Computed values

A neutral nickel antisite on the iron site (Ni_Fe) in FeCo2PdNi4 (P-4m2) (32-atom cell) was studied in DFT-r2SCAN, where its mean outward shift of the defect site's first shell of neighbours equals -0.012 Å and its largest shift of a host atom equals 0.018 Å.
A neutral tellurium vacancy (V_Te) (site 2 of 6) in CdHg5Te6 (Pm) (24-atom cell) was studied in DFT-r2SCAN (remark: doubtful: the result may have an error that comes from the set-up or the analysis), where its mean outward shift of the defect site's first shell of neighbours equals -0.418 Å.
A neutral silicon vacancy (V_Si) in IrRhCuSi (F-43m) (32-atom cell) was studied in DFT-r2SCAN, where its mean outward shift of the defect site's first shell of neighbours equals 0.047 Å and its largest shift of a host atom equals 0.075 Å.
A neutral Sr vacancy (site 2 of 2) in Sr4CaTe5 (I4/mmm) (30-atom cell) was studied in DFT-r2SCAN, where its mean outward shift of the defect site's first shell of neighbours equals -0.019 Å and its largest shift of a host atom equals 0.098 Å.
Within DFT-r2SCAN, a neutral Nb-on-Mo antisite in Nb4MoCN4 (P3m1) (40-atom cell) is found to have a mean outward shift of the defect site's first shell of neighbours of 0.028 Å and a largest shift of a host atom of 0.040 Å.
Within DFT-r2SCAN, a neutral Ca-on-In antisite (10-fold site) in CaCu4In8 (C2/m) (26-atom cell) is found to have a mean outward shift of the defect site's first shell of neighbours of 0.049 Å and a largest shift of a host atom of 0.211 Å.
A neutral titanium antisite on the gallium site (Ti_Ga) in MgTiGa2 (P4/mmm) (32-atom cell) was studied in DFT-r2SCAN, where its mean outward shift of the defect site's first shell of neighbours equals -0.010 Å and its largest shift of a host atom equals 0.106 Å.
A neutral nitrogen vacancy (V_N) (next to 3 Hf and 3 Y) in Y5Hf3N8 (R-3m) (32-atom cell) was studied in DFT-r2SCAN, where its mean outward shift of the defect site's first shell of neighbours equals 0.056 Å and its largest shift of a host atom equals 0.076 Å.
Within DFT-HSE06, a neutral oxygen vacancy (V_O) (site 2 of 4) in SrSnO3 (C2221) (40-atom cell) is found to have a mean outward shift of the defect site's first shell of neighbours of -0.047 Å and a largest shift of a host atom of 0.262 Å.
Within DFT-r2SCAN, a neutral palladium vacancy (V_Pd) (next to 1 Co and 11 Pd) in CoPd8 (I4/mmm) (27-atom cell) is found to have a mean outward shift of the defect site's first shell of neighbours of -0.034 Å and a largest shift of a host atom of 0.064 Å.
A neutral nitrogen vacancy (V_N) (site 3 of 3) in WMo5N3 (P3m1) (36-atom cell) was studied in DFT-r2SCAN, where its mean outward shift of the defect site's first shell of neighbours equals -0.098 Å and its largest shift of a host atom equals 0.108 Å.
Within DFT-r2SCAN, a neutral oxygen vacancy (V_O) (site 3 of 6) in Pb3Ti2SnO9 (Pmm2) (30-atom cell) is found to have a mean outward shift of the defect site's first shell of neighbours of 0.316 Å and a largest shift of a host atom of 0.407 Å.
Within DFT-r2SCAN, a neutral vanadium vacancy (Vac_V) in TiVSi4 (C2/m) (36-atom cell) is found to have a mean outward shift of the defect site's first shell of neighbours of -0.085 Å and a largest shift of a host atom of 0.150 Å.
A neutral Sb vacancy (next to 2 Ga and 2 In) in In2GaAlSb4 (P-4m2) (32-atom cell) was studied in DFT-r2SCAN, where its mean outward shift of the defect site's first shell of neighbours equals -0.144 Å and its largest shift of a host atom equals 0.693 Å.
Within DFT-r2SCAN, a neutral palladium antisite on the yttrium site (Pd_Y) in Y3PtPd2Sn3 (P31m) (27-atom cell) is found to have a mean outward shift of the defect site's first shell of neighbours of -0.042 Å and a largest shift of a host atom of 0.169 Å.
A neutral lead vacancy (V_Pb) in PbOsO3 (I41/amd) (40-atom cell) was studied in DFT-r2SCAN, where its mean outward shift of the defect site's first shell of neighbours equals 0.081 Å and its largest shift of a host atom equals 0.113 Å.
Within DFT-r2SCAN, a neutral aluminum vacancy (V_Al) (site 2 of 3) in Zr2NiAl8 (P4/mmm) (33-atom cell) is found to have a mean outward shift of the defect site's first shell of neighbours of -0.033 Å and a largest shift of a host atom of 0.060 Å.
Within DFT-r2SCAN, a neutral Pd-on-Y antisite (4-fold site) in Y3Pd2 (P4/mbm) (30-atom cell) is found to have a mean outward shift of the defect site's first shell of neighbours of 0.095 Å and a largest shift of a host atom of 0.265 Å.
Within DFT-r2SCAN, a neutral ruthenium vacancy (V_Ru) (next to 8 Ru and 4 W) in W2Ru5Ir (I4/mmm) (32-atom cell) is found to have a mean outward shift of the defect site's first shell of neighbours of -0.021 Å and a largest shift of a host atom of 0.024 Å.
Within DFT-r2SCAN, a neutral fluorine vacancy (V_F) (site 1 of 3) in TiAgF6 (P-1) (32-atom cell) is found to have a mean outward shift of the defect site's first shell of neighbours of 0.093 Å and a largest shift of a host atom of 2.161 Å.
A neutral palladium vacancy (V_Pd) (site 2 of 5) in MnPd12Au3 (P4/mmm) (32-atom cell) was studied in DFT-r2SCAN, where its mean outward shift of the defect site's first shell of neighbours equals -0.027 Å and its largest shift of a host atom equals 0.043 Å.
Within DFT-PBEsol, a neutral copper vacancy (V_Cu) (13-fold site) in BaCu4As2 (R-3m) (28-atom cell) is found to have a mean outward shift of the defect site's first shell of neighbours of -0.048 Å and a largest shift of a host atom of 0.139 Å.
A neutral indium antisite on the antimony site (In_Sb) (site 3 of 5) in In2Al4PSb5 (P1) (24-atom cell) was studied in DFT-PBEsol, where its mean outward shift of the defect site's first shell of neighbours equals 0.013 Å and its largest shift of a host atom equals 0.156 Å.
A neutral gold vacancy (V_Au) (next to 6 Au and 8 Mg) in Mg4Au3Ge (P4/mmm) (32-atom cell) was studied in DFT-r2SCAN, where its mean outward shift of the defect site's first shell of neighbours equals -0.028 Å and its largest shift of a host atom equals 0.128 Å.